the reaction Pt(MeCp)(CH3)3(g) + 9 NH3(g) → Pt(s) + 9 HCN(g) + 17 H2(g) was studied in r2SCAN+rVV10//rev-vdW-DF2 (remark: this method missed its lab check, putting depositions too far uphill), where its ΔE_elec of reaction equals 21.48 eV, its thermodynamic driving force as ΔG of reaction at 200 °C, each gas at 1 bar equals 7.85 eV, its thermodynamic driving force as ΔG of reaction at 300 °C, each gas at 1 bar equals 5.80 eV and its thermodynamic driving force as ΔG of reaction at 400 °C, each gas at 1 bar equals 3.70 eV.
Within rev-vdW-DF2, the reaction MoO2F2(g) + 1/3 CH3CH(CH3)OH(g) → Mo(s) + CO2(g) + 1/3 H2O(g) + 2 HF(g) (remark: this method missed its lab check, putting depositions too far uphill) is found to have a ΔE_elec of reaction of 1.70 eV, a thermodynamic driving force as ΔG of reaction at 200 °C, each gas at 1 bar of 0.44 eV, a thermodynamic driving force as ΔG of reaction at 300 °C, each gas at 1 bar of 0.19 eV and a thermodynamic driving force as ΔG of reaction at 400 °C, each gas at 1 bar of -0.06 eV.
the reaction 6 HfN(s) + (CH3)2NNH2(g) → 2 Hf3N4(s) + 2 CH4(g) was studied in optB88-vdW//rev-vdW-DF2 (remark: not checked against measurements), where its ΔE_elec of reaction equals -3.92 eV, its thermodynamic driving force as ΔG of reaction at 200 °C, each gas at 1 bar equals -4.53 eV, its thermodynamic driving force as ΔG of reaction at 300 °C, each gas at 1 bar equals -4.62 eV and its thermodynamic driving force as ΔG of reaction at 400 °C, each gas at 1 bar equals -4.71 eV.
the reaction Co(acac)2(g) + 2/3 Si3H8(g) → CoSi2(s) + 6/5 CH2CCCCH2(g) + 4 CO(g) + 109/15 H2(g) (acac: acetylacetonate) was studied in r2SCAN+rVV10//rev-vdW-DF2 (remark: this method missed its lab check, putting depositions too far uphill), where its ΔE_elec of reaction equals 10.32 eV, its thermodynamic driving force as ΔG of reaction at 200 °C, each gas at 1 bar equals 1.79 eV, its thermodynamic driving force as ΔG of reaction at 300 °C, each gas at 1 bar equals 0.33 eV and its thermodynamic driving force as ΔG of reaction at 400 °C, each gas at 1 bar equals -1.14 eV.